ε-Ti2N, [110] axis strained by +1.5%, remaining dimensions unchanged; HSE06; frequency of the lowest Γ-point optical mode (negative values denote imaginary frequencies): 70.59 cm⁻¹
monoclinic BaCO3 (P21/m), at 4 GPa; r²SCAN; frequency of the lowest Γ-point optical mode (negative values denote imaginary frequencies): 51.76 cm⁻¹; mean clamped-ion dielectric constant: 2.901; direction-averaged n(0): 1.703; vs expt.: BaCO3 (aragonite type, Pnma) at ambient pressure: refractive index 1.62 (average over the principal directions)